Computed values

Crystal & Space group & System & Method & Remark & Calculated VBM–CBM gap [eV] & observed \\
\hline
bixbyite indium(III) oxide & No. 206 & single point on the r2SCAN geometry & HSE06, changed by as much as spin-orbit coupling changes the semilocal one & - & 2.59 & optical gap 3.75 eV (cubic bixbyite) \\
cesium hexaiodostannate double perovskite & - & structure relaxed with r2SCAN+rVV10 & DD-r2SCANH & without spin–orbit coupling, which may invert its bands & 1.39 & - \\
arsenic(III) iodide (AsI3) & No. 148 & structure relaxed with r2SCAN+rVV10 & PBEsol with ACBN0's U's & - & 2.64 & band gap 2.54 eV (single crystal, linear extrapolation to 0 K) \\
Ga5Ba4LiSe12 & No. 114 & - & vdW-DF-cx & - & 1.82 & - \\